We ran r²SCAN on Sn3Si6C [Imm2, No. 44] (+1% biaxial strain in the (001) plane, other dimensions held) and found that its E(ε) − E(0) is 2.433 meV atom⁻¹ and its mean in-plane normal stress in the tension-positive convention is 1.795 GPa.
We ran r2SCAN+rVV10 on NbPtTe4 [P2/m, No. 10] and found that its density of electronic states g(E) within roughly 0.2 eV on either side of the Fermi level is 0.634 states/eV per atom.
When TiMoMgC [P63mc, No. 186] (on the lattice of TiMoInC) is calculated with r²SCAN, the average nearest-neighbor distance ⟨d_NN⟩ is 2.312 Å and the Mg-site bond length averaged over the 12 nearest neighbours is 3.051 Å.
When ScInSeTe2 [R-3m, No. 166] is calculated with HSE06+D3(BJ), the calculated band-gap energy is 0.00 eV.